Calculated properties

- K(NH$_{3}$)OH [C2/m, no. 12]: r2SCAN+rVV10 shortest O–H distance 0.97 angstrom, shortest N–H distance 1.02 angstrom, shortest K–O distance 2.65 angstrom
- Dy$_{2}$Al [Pnma, no. 62]: DFT (r2SCAN) real dielectric function ε$_{1}$(633 nm) 0.08, ε$_{2}$ at 633 nm 19
- YRhO$_{3}$ [C2/c, no. 15]: DFT (r2SCAN) mean Bader atomic volume of yttrium 12.4 Å3, mean Bader atomic volume of rhodium 11.8 Å3, mean Bader atomic volume of oxygen 11.4 Å3
- LiSr$_{2}$YTe$_{4}$ [P2/m, no. 10]: r2SCAN+rVV10 shifted to the HSE06 gap n$_{∞}$ 2.54, high-frequency relative permittivity 6.47, real part of the complex refractive index at 589 nm 2.82, long-wavelength Δn 0.077, birefringence at 589 nm 0.129, energy at which direct absorption first reaches 1 per micrometre 2.67 eV